First-principles data

We ran HSE06 on Sc$_{2}$AgAuSn$_{2}$S$_{8}$ [Imm2, no. 44] and found that its ΔE$_{mix}$ vs. Imma ScAgSnS$_{4}$ and Imma ScAuSnS$_{4}$ is 0.339 meV atom⁻¹.